We ran WC on Pd6InSn in Fm-3m (remark: doubtful: it includes the strain energy of another functional's geometry) and found that its E_f is -0.50 eV atom⁻¹.
We ran DFT-LDA on Ti3Ir2Ga3 in P-62m and found that its E_f is -0.70 eV atom⁻¹.
We ran MS-B86bl on NbRu3 in I4/mmm (remark: doubtful: it includes the strain energy of another functional's geometry) and found that its E_f is -0.09 eV atom⁻¹.
When ordered Mg0.25Cd0.5Zn0.25Se in P3m1 is calculated with DFT-LDA (remark: doubtful: it includes the strain energy of another functional's geometry), the E_f is -0.71 eV atom⁻¹.
When YCu5Te in P4/mmm is calculated with WC, the E_f is 0.20 eV atom⁻¹.
When HfPt2Se6 in R-3 is calculated with vdW-DF3-opt2, the E_f is -0.62 eV atom⁻¹.
When Au7Ge in Fm-3m is calculated with MS-B86bl, the E_f is 0.03 eV atom⁻¹.
We ran PET-OMat-S (machine-learned potential) on LaPrSc2Pt4Zn2 in C222 and found that its E_f is -0.99 eV atom⁻¹.